Simulation summary

CaPtAs (110) surface in Pmc2₁, 11.7 Å thick / PET-OMat-S (machine-learned potential) / surface energy: 0.9 J/m2
Co₂PtNi₃ (010) surface in Amm2, 6.4 Å thick / PBEsol / surface energy: 2.6 J/m2
WSb2S in C2/m, (110) surface, 6.3 Å film / r²SCAN+SOC (remark: doubtful: it includes the strain energy of another functional's geometry) / surface energy: 0.9 J/m2
TaMo (110) surface in I4/mmm, 11.2 Å thick / HSE06 (remark: doubtful: it includes the strain energy of another functional's geometry) / surface energy: 3.6 J/m2
WGe₂ (101) surface in I4/mmm, 12.3 Å thick / PET-OMAD-S (machine-learned potential) / surface energy: 1.7 J/m2
LaPd₄In₂ (101) surface in I4/mmm, 8.7 Å thick / optB88-vdW (remark: doubtful: it includes the strain energy of another functional's geometry) / surface energy: 1.1 J/m2
Li2TaO3 in C2/m, (010) surface, 4.4 Å film / SevenNet-0 (machine-learned potential) / surface energy: 1.7 J/m2
ordered Cd₀.₆Zn₀.₄Se₀.₄Te₀.₆ (112̄0) surface in R3m, 4.4 Å thick / r2SCAN / surface energy: 0.3 J/m2
ordered Hg₀.₅Zn₀.₅Se (010) surface in Cm, 6.2 Å thick / HSE06 / surface energy: 0.3 J/m2
MnAlSi (010) surface in Pnma, 6.0 Å thick / PET-OMat-S (machine-learned potential) / surface energy: 2.3 J/m2
FeCu8 in I4/mmm, (110) surface, 10.7 Å film / EAM (force field) (remark: not the ground state) / surface energy: 1.5 J/m2
EuHg (110) surface in Pm3̄m, 5.4 Å thick / PBEsol+SOC / surface energy: 0.7 J/m2
Rb₃OI (112̄0) surface in P6₃/mmc, 7.7 Å thick / r2SCAN / surface energy: 0.1 J/m2
ScHf₄Zn₅ (101) surface in P4/mmm, 9.6 Å thick / OFR2 (remark: doubtful: it includes the strain energy of another functional's geometry) / surface energy: 2.0 J/m2
CsCoF3 in P63/mmc, (11-20) surface, 6.2 Å film / PBEsol / surface energy: 0.2 J/m2
Co6Pd in R-3m, (11-20) surface, 5.0 Å film / PBEsol / surface energy: 2.5 J/m2
RbLiBr2 in Immm, (100) surface, 8.5 Å film / r2SCAN / surface energy: 0.2 J/m2
VRu4Ge3 in I4/mmm, (100) surface, 4.2 Å film / PBEsol / surface energy: 1.7 J/m2
ordered Mg₀.₂Cd₀.₄Hg₀.₄S (100) surface in Imm2, 6.2 Å thick / PBEsol / surface energy: 0.4 J/m2
Ag₅Cu₄ (101̄0) surface in P31m, 12.4 Å thick / r2SCAN / surface energy: 1.1 J/m2
LaInO₃ (101̄0) surface in P6₃/mmc, 13.2 Å thick / MACE-MPA-0+D3(BJ) (machine-learned potential) / surface energy: 1.0 J/m2
HfZr₂Ga₂ (100) surface in P4/mbm, 10.8 Å thick / optB88-vdW (remark: doubtful: it includes the strain energy of another functional's geometry) / surface energy: 2.2 J/m2
Cu₂SiS₂Se (010) surface in Imm2, 11.0 Å thick / HSE06 / surface energy: 0.3 J/m2
BaMnPtO₆ (112̄0) surface in P312, 7.7 Å thick / PBEsol (remark: doubtful) / surface energy: 0.9 J/m2